Calculated properties

r2SCAN+U predicts that Mn2In2O7 [Fd-3m, no. 227] (gap: HSE06, wavelength: 589, thickness: 200) has a computed Kane energy of the transition across the least direct gap of 0.00 eV.